| compound | space group | system | functional | result |
|---|---|---|---|---|
| Ta2Sn2S7Se | P3m1 | neutral Ta-on-Sn antisite (site 2 of 2), 48-atom cell | r2SCAN+D3(BJ) | density of states N(E) averaged over approximately EF ± 0.4 eV 0.345 states/eV per atom |
| Mo2VSe5Te | Cm | free-standing 2D crystal, 1L | r2SCAN+D3(BJ) | formation energy from the elements -0.6 eV/atom |